| formula | functional | remark | result |
|---|---|---|---|
| cyclo[CH(SiCl3)CHCHCHCH] adsorbed on Ni/Si-terminated NiSi(010) (axes b < a < c) | rev-vdW-DF2 | - | minimum adsorbate–surface C–Si distance 1.92 angstrom; minimum adsorbate–surface C–Ni distance 2.18 angstrom; longest intra-adsorbate Cl-Si bond length 2.06 angstrom; d_Si–C of the adsorbed species 1.87 angstrom; d$_{max}$(C-C) within the adsorbate 1.56 angstrom |
| CCCC* on Si-terminated C54-TiSi$_2$(111) | rev-vdW-DF2 | the surface itself rearranges | minimum adsorbate–surface C–Si distance 1.87 angstrom; minimum adsorbate–surface C–Ti distance 2.17 angstrom; d$_{max}$(C-C) within the adsorbate 1.47 angstrom |